{"formula": "Hf3Sc2N4(10-13) slab", "sg": "P-3m1", "xc": "RPBE", "adsorption energy of whole CO in RPBE [eV]": -2.46}
{"formula": "Hf4BN2(10-17) slab", "sg": "R-3m", "xc": "RPBE", "adsorption energy of whole CO in RPBE [eV]": -2.14}
{"formula": "ZnNi6Sb(10-10) slab", "sg": "P-6m2", "xc": "RPBE", "adsorption energy of whole CO in RPBE [eV]": -1.63}
{"formula": "AlPtHf(11-21) slab", "sg": "P-62m", "xc": "RPBE", "adsorption energy of whole CO in RPBE [eV]": -1.50}
{"formula": "antiperovskite PbSr3O(100) slab", "sg": "Pm-3m", "xc": "RPBE", "adsorption energy of whole CO in RPBE [eV]": -0.80}
{"formula": "Nb6Zn7", "sg": "R-3m", "case": "(0001) surface", "xc": "RPBE", "adsorption energy of whole CO in RPBE [eV]": -2.06}